[a collision-limit estimate on CCSD(T)//PBE0-D3(BJ)] the gas-phase reaction HfF(OH)3 → HfF(OH)2 + OH (remark: not checked against measurements): common logarithm of an upper bound on the high-pressure-limit rate constant in s⁻¹ at 200 °C = -43.0, common logarithm of an upper bound on the high-pressure-limit rate constant in s⁻¹ at 300 °C = -32.5, common logarithm of an upper bound on the high-pressure-limit rate constant in s⁻¹ at 400 °C = -25.2